DFT results

crystal & symmetry & case & theory & remark & result \\
\hline
Mg2NiS4 & Cmmm & - & DFT (r2SCAN) & - & density 3.026 g/cm³; mean distance to the nearest neighbour 2.379 Å; lattice constant a 7.310 Å; lattice constant b 10.06 Å; lattice constant c 3.514 Å; mean distance from S to its 4 nearest neighbours 2.456 Å \\
rhombohedral lithium metaniobate & #161 & neutral vacant Nb site (Va_Nb), 40-atom cell, from the pure elements & DFT (r2SCAN) & - & defect formation energy 18.0 eV \\
Sr2NiCu & P63/mmc & (10-10) surface, 10.8 Å film & vdW-DF3-opt2 & - & work function 3.2 eV \\
AlCr4Te8(001) slab & #216 & 5.5 Å film & DFT (r2SCAN) & - & net moment 0.8 μB/atom \\
cubic double perovskite strontium aluminum tantalate & - & substitutional Cu on the Ta site (Cu_Ta), 25% Cu & hybrid DFT (HSE06) & doubtful & calculated gap between filled and empty levels 1.149 eV \\
Nb4CoRh3 & Fmm2 & - & r2SCAN+rVV10 & - & energy of formation -0.3 eV/atom \\
AgPd3Ca2 & #166 & substitutional Y on the Ca site (Y_Ca), 12.5% Y & DFT (r2SCAN) & - & lattice constant a 5.535 Å; lattice constant c 13.18 Å; mean distance from the doped site to its 16 nearest neighbours 3.236 Å; change in volume per atom -0.065 % \\
GaCo5C2 & #71 & - & MACE-MPA-0 (machine-learned potential) & not the ground state & energy of formation 0.0 eV/atom \\